First-principles data

Task: estimate the transition-state theory on r²SCAN+rVV10 result for an isolated Sn adatom at the B-type step (triangular microfacet) on Cu(111) (remark: this method missed its lab check on barriers).
Answer: periphery-diffusion hopping rate per path along the foot of the step at 25 °C 1.6e+07 s⁻¹, periphery-diffusion hopping rate per path along the foot of the step at 100 °C 1.6e+08 s⁻¹, periphery-diffusion hopping rate per path along the foot of the step at 250 °C 2.3e+09 s⁻¹ and periphery-diffusion hopping rate per path along the foot of the step at 400 °C 9.9e+09 s⁻¹